[r2SCAN+rVV10] AmIF in P4/nmm: 6d-projected electron count per Am site in the occupied bands = 0.9, DOS-weighted average of E − E_VBM over occupied Am 6d states = -5.49 eV, 5f-projected electron count per Am site in the occupied bands = 7.0, DOS-weighted average of E − E_VBM over occupied Am 5f states = -0.14 eV, 5p-projected electron count per I site in the occupied bands = 5.2, DOS-weighted average of E − E_VBM over occupied I 5p states = -4.15 eV
[r2SCAN meta-GGA] molybdenum nitride (MoN₂) in P6₃/mmc: 4d-projected electron count per Mo site in the occupied bands = 4.3, DOS-weighted average of E − E_VBM over occupied Mo 4d states = -3.53 eV, 2p-projected electron count per N site in the occupied bands = 3.5, DOS-weighted average of E − E_VBM over occupied N 2p states = -5.64 eV
[r2SCAN+rVV10] cesium thallium bismuth iodide (CsTl₂BiI₆) in R3: 5p-projected electron count per Cs site in the occupied bands = 6.0, DOS-weighted average of E − E_VBM over occupied Cs 5p states = -7.97 eV, 6s-projected electron count per Tl site in the occupied bands = 2.0, DOS-weighted average of E − E_VBM over occupied Tl 6s states = -4.05 eV, 6p-projected electron count per Tl site in the occupied bands = 1.0, 6s-projected electron count per Bi site in the occupied bands = 2.0
[r2SCAN+rVV10] C₃₂H₄₀N₂S₂ in P1̄: 3p-projected electron count per S site in the occupied bands = 3.8, DOS-weighted average of E − E_VBM over occupied S 3p states = -3.91 eV
[r2SCAN+U] copper zinc nickel fluoride (CuZnNiF₆) in P4₂nm: 2p-projected electron count per F site in the occupied bands = 5.8, DOS-weighted average of E − E_VBM over occupied F 2p states = -3.47 eV
[r2SCAN meta-GGA] yttrium copper phosphide (Y₂Cu₂P₃) in C2/m: 4d-projected electron count per Y site in the occupied bands = 2.1, 3d-projected electron count per Cu site in the occupied bands = 9.7, band center ε_3d − E_F of occupied Cu states = -3.55 eV, 3p-projected electron count per P site in the occupied bands = 4.0, band center ε_3p − E_F of occupied P states = -3.84 eV
[r2SCAN+rVV10] yttrium zinc indium selenide (YZnInSe₃) in Pnma: 4p-projected electron count per Se site in the occupied bands = 4.8, DOS-weighted average of E − E_VBM over occupied Se 4p states = -2.71 eV
[r2SCAN+U] Fe₂(TeO₃)₃ in Pnma: 2p-projected electron count per O site in the occupied bands = 5.1, DOS-weighted average of E − E_VBM over occupied O 2p states = -3.07 eV